Simulation summary

With r²SCAN ΔSCF on r²SCAN+rVV10 geometries, we obtain for a surface Ta atom (bonded to H and 10 Ta, and to C and Al of the adsorbate; level with the adsorbate-free surface's top heavy atom) beside reacted AlMe2(OiPr) (split into C5H12AlO (on Ta) and H (on Ta)) on pristine Ta(110) (coverage = 0.81/nm2) (remark: its lab check passed, but had no case like this; other products may be lower) a BE(Ta 4f7/2) relative to the Fermi edge with single-line experimental calibration of 21.90 eV, a Ta 4f7/2 relative binding energy (substrate line set to zero) of 0.33 eV, an initial-state Ta 4f7/2 chemical shift referenced to the substrate signal of 0.31 eV and a Ta 4f7/2 final-state shift vs. the substrate line of 0.02 eV.